Calculated properties

Compound & Space group & System & expt. & Method & Result \\
\hline
ZrSi2 & P42/nmc, #137 & (111) surface & ZrSi2 (Cmcm): work function 3.9 eV (approximate mid-value of reported values) & DFT (r2SCAN) & E_vac − E_F 4.06 eV \\
ReAlSi & P4/nmm, #129 & - & - & r²SCAN+rVV10 & computed band-gap energy 0.55 eV \\
PtTiO4 & I41md & - & - & r²SCAN+U & modulus of elasticity in shear 89 GPa; E 239 GPa \\
GeB39As37Te & P3, #143 & - & - & hybrid DFT (HSE06) & volumetric mass density 5.27 g/cm3; energy relative to the most stable decomposition products 51 meV/atom \\